Simulation summary

At the r²SCAN+rVV10 level, orthorhombic AuScTe2 [Amm2, orthorhombic] shows a Te 5p electron count per atom (filled states) of 4.5 and a tellurium 5p band centre (filled states only, Fermi level at zero) of -2.98 eV.
At the DFT (r2SCAN) level, monoclinic Zr2AlSi [P2_1/m, monoclinic] shows a free-carrier plasma energy without interband screening of 3.55 eV, a minimum unscreened plasma energy over polarizations of 2.62 eV, an energy of the lowest plasmon mode of 16.74 eV, a solar absorptance αs (opaque) of 49 %, a daylight transmittance of a 10 nm film of 26 % and a spectral width of the hyperbolic regime of 0.00 eV.
At the r²SCAN+U shifted to the HSE06 gap level, Ni2(OH)3Cl [R-3m] shows a refractive index perpendicular to the c axis at 589 nm of 1.77 and a RI at 589 nm (along c) of 1.79.
At the DFT (r2SCAN) level, monoclinic Pd4AuSn [C2/m, monoclinic] shows a ΔHf of -0.34 eV atom⁻¹.